At the PBEsol at r²SCAN's lattice level, the O–O complex (O_N–O_N) in cubic boron nitride (Cs geometry, charge q = 0) shows a mean O–B distance over 3 neighbors of the defect O with the shorter nearest-B distance of 1.482 Å and a mean bond length d_O–B over 3 bonds of the defect O whose shortest bond to B is the longer of the two of 1.541 Å.